With DFT-r2SCAN, we obtain for La2CuSnO6 [P21/c] a largest local moment of 0.54 μ_B, a saturation magnetisation μ_0M_s of 0.00 T and an energy change from FM to the most stable non-FM ordering of -110.3 meV per magnetic atom.